Computed values

triclinic ZnInCl₃ (#1)
functional: r2SCAN+rVV10
conduction-band effective mass at 17° from the a axis: 0.42 m₀
electron mass 18° off the c-axis: 0.54 m₀
electron effective mass m* along a direction tilted 5° from the reciprocal axis b*: 1.1 m₀